{"compound": "sapphire (aluminum oxide)", "system": "C_{Al}-F_{O} pair, charge +1, spin 1/2, about C1 symmetry, nucleus: O with 1 C at 1.39 Å and 3 Al at 1.97 to 2.16 Å, 1.39 Å from the atom with the most spin", "method": "hybrid DFT (HSE06)", "isotropic ¹⁷O hyperfine coupling a [MHz]": -15.4, "axial ¹⁷O hyperfine coupling b (A∥ = a + 2b) [MHz]": -14.0, "quadrupole coupling eQVzz/h of ¹⁷O [MHz]": -9.13, "field-gradient asymmetry η": 0.24, "net spin on the atom (in its Voronoi cell) [electrons]": 0.069, "net s spin on the atom (in its PAW sphere) [electrons]": 0.002}
{"compound": "monoclinic zirconium dioxide", "space_group": "P2_1/c, No. 14", "system": "C_{O}-Y_{Zr} pair, charge +2, spin 1/2, on the O site with 3 Zr at a mean 2.09 Å, about C1 symmetry, nucleus: O with 1 C at 1.40 Å and 3 Zr at 2.24 to 2.57 Å, 1.4 Å from the atom with the most spin", "method": "PBEsol on HSE06 geometries", "isotropic ¹⁷O hyperfine coupling a [MHz]": -3.54, "axial ¹⁷O hyperfine coupling b (A∥ = a + 2b) [MHz]": -13.3, "quadrupole coupling eQVzz/h of ¹⁷O [MHz]": -6.96, "net spin on the atom (in its Voronoi cell) [electrons]": 0.090}
{"compound": "m-hafnia", "system": "Lu_{Hf}-Y_{Hf} pair, charge -1, spin 1/2, about C1 symmetry, nucleus: O with 3 Hf at 2.05 to 2.16 Å, 2.65 Å from the atom with the most spin", "method": "r2SCAN on HSE06 geometries", "remark": "this charge is never the stable one; in a test radical the isotropic part was over 25% off the all-electron value", "isotropic ¹⁷O hyperfine coupling a [MHz]": -20.4, "axial ¹⁷O hyperfine coupling b (A∥ = a + 2b) [MHz]": -17.9}
{"compound": "ordered Hf0.5Zr0.5O2", "space_group": "Pc, No. 7", "system": "Ag_{Hf} center, polar orthorhombic phase, Hf and Zr in alternate (001) planes, charge 0, spin 1/2, about C1 symmetry, nucleus: O with 2 Zr at 2.09 to 2.10 Å, 1 O at 2.20 Å, 1 Ag at 2.53 Å and 1 Hf at 2.69 Å, with the most spin", "method": "hybrid DFT (HSE06)", "isotropic ¹⁷O hyperfine coupling a [MHz]": -43.4, "axial ¹⁷O hyperfine coupling b (A∥ = a + 2b) [MHz]": -92.2, "quadrupole coupling eQVzz/h of ¹⁷O [MHz]": -9.97, "field-gradient asymmetry η": 0.23, "net spin on the atom (in its Voronoi cell) [electrons]": 0.572, "net s spin on the atom (in its PAW sphere) [electrons]": 0.009}
{"compound": "tetragonal hafnium silicate (HfSiO4)", "space_group": "I4_1/amd, No. 141", "system": "Y_{Hf}-H_{i} pair, charge +1, spin 1/2, about C1 symmetry, nucleus: O with 1 Si at 1.60 Å, 1 Hf at 2.17 Å and 1 Y at 2.33 Å, 2.55 Å from the atom with the most spin", "method": "DD-PBE0 on HSE06 geometries", "isotropic ¹⁷O hyperfine coupling a [MHz]": -2.95, "axial ¹⁷O hyperfine coupling b (A∥ = a + 2b) [MHz]": -7.86, "quadrupole coupling eQVzz/h of ¹⁷O [MHz]": -3.54, "net spin on the atom (in its Voronoi cell) [electrons]": 0.043}
{"compound": "beta-gallium(III) oxide", "space_group": "C2/m, No. 12", "system": "Al_{Ga}-Be_{Ga} pair, charge +1, spin 1, on the Ga site with 4 O at a mean 1.84 Å and the Ga site with 6 O at a mean 2.00 Å, about C1 symmetry, nucleus: O with 3 Ga at 1.87 to 1.98 Å, 4.65 Å from the atom with the most spin", "method": "r2SCAN on HSE06 geometries", "remark": "in a test radical the isotropic part was over 25% off the all-electron value", "isotropic ¹⁷O hyperfine coupling a [MHz]": -27.0, "axial ¹⁷O hyperfine coupling b (A∥ = a + 2b) [MHz]": -19.7}
{"compound": "rutile (titanium dioxide)", "system": "Mg_{Ti}-Mg_{Ti} pair, charge -1, spin 1/2, about C1 symmetry, nucleus: O with 3 Ti at 1.90 to 2.01 Å, 2.53 Å from the atom with the most spin", "method": "hybrid DFT (HSE06)", "remark": "this charge is never the stable one", "isotropic ¹⁷O hyperfine coupling a [MHz]": -2.84, "axial ¹⁷O hyperfine coupling b (A∥ = a + 2b) [MHz]": -2.17, "net spin on the atom (in its Voronoi cell) [electrons]": 0.010, "net p spin on the atom (in its PAW sphere) [electrons]": 0.010}